| Compound | System | Functional | Remark | Coverage at saturation, defined by site exhaustion or by further molecules gaining over 0.5 eV less than the first [molecules per nm²] |
|---|---|---|---|---|
| methylated a-SiO₂ (SiOCH model) with 2.8 Si-CH₃ and 1.4 OH per nm² | inhibitor layer of hexamethyldisilazane (bound by SiMe3(NHSiMe3) + H* → SiC3H9* + SiC3H11N), 1.45 nm² cell | optB88-vdW//r2SCAN+rVV10 | r2SCAN+rVV10 missed its lab check on layers' densities and losses; another form might fill its gaps; one patch of a glass that a learned potential made; the slab may have a lower form | 0.7 |